Simulation summary

When BaSrTi2O6 [P4/mmm] is calculated with revPBE, the CBM effective mass is 0.61 mₑ.

When α-lithium aluminate is calculated with r²SCAN+D3(BJ), the CBM effective mass is 0.52 mₑ.

When CsRbZrI6 [F-43m] is calculated with DFT-PBEsol (remark: doubtful), the CBM effective mass is 0.94 mₑ.

We ran DFT-PBEsol on MgZn$_{3}$S$_{4}$ [Pm] and found that its CBM effective mass is 0.19 mₑ.

When rutile titanium dioxide ((110) in-plane biaxial strain of +2.4%) is calculated with PW91 (remark: doubtful), the CBM effective mass is 0.88 mₑ. Experimentally, unstrained TiO2 (anatase, I41/amd) has an electron mass of 1 m_e (smallest effective mass, slightly oxygen-deficient).

We ran DFT-PBEsol on beta-yttrium disilicate [C2/m] (+2% [001] uniaxial strain) and found that its CBM effective mass is 0.50 mₑ.

When Pb$_{3}$Zn$_{3}$TeS$_{2}$Se$_{3}$ [P31m] is calculated with GLLB-SC, the CBM effective mass is 0.53 mₑ.

We ran DFT-PBEsol on a free-standing 2D crystal of SnGeHf$_{2}$O$_{6}$ and found that its CBM effective mass is 1.23 mₑ.